Calculated properties

formula  space group  method  result  experiment
TaVRu2  Fm-3m, #225  GGA-PBE  largest atomic moment 1.03 μB; magnetisation 0.00 T; size of the spin polarisation at Fermi level 0.0 %; lead of parallel spins over the best other order -18 meV per magnetic atom  -
EuZnIO6  P312  r²SCAN  largest atomic moment 6.01 μB; magnetisation 0.60 T; lead of parallel spins over the best other order 2 meV per magnetic atom  -
perovskite MnTiO3  -  r2SCAN+U  largest atomic moment 4.19 μB; magnetisation 0.00 T; lead of parallel spins over the best other order -19 meV per magnetic atom  MnTiO3 (trigonal, R-3): ordered moment = 4.55 μB (for Mn, 4.2 K)
Li2V5F12  C2/m  r2SCAN+rVV10  largest atomic moment 2.27 μB  -